Within r2SCAN+rVV10, orthorhombic Mo<sub>7</sub>Tc<sub>2</sub>Pb (Cmcm) is found to have a calculated band gap of 0.00 eV. monoclinic PbGe<sub>6</sub>O<sub>14</sub> (C2/m) was studied in r2SCAN+rVV10, where its calculated band gap equals 1.60 eV. triclinic Sc<sub>6</sub>TiNb<sub>5</sub>O<sub>24</sub> (P-1) was studied in hybrid DFT (HSE06), where its calculated band gap equals 1.88 eV. NaLaHf2O6 (Pmn21) was studied in hybrid DFT (HSE06), where its calculated band gap equals 5.72 eV. orthorhombic La<sub>3</sub>Bi<sub>9</sub>O<sub>16</sub>(NO<sub>3</sub>)<sub>4</sub> (Pmm2) was studied in DD-RSH-CAM with spin-orbit coupling, where its calculated band gap equals 3.52 eV. Within hybrid DFT (HSE06), kyanite-type Al<sub>2</sub>GeO<sub>5</sub> is found to have a calculated band gap of 6.08 eV. orthorhombic As<sub>6</sub>O<sub>4</sub>Se<sub>5</sub> (Pmn2<sub>1</sub>) was studied in hybrid DFT (HSE06), where its calculated band gap equals 2.56 eV. orthorhombic CaMgS<sub>2</sub> (Pmmn) was studied in hybrid DFT (HSE06), where its calculated band gap equals 3.78 eV.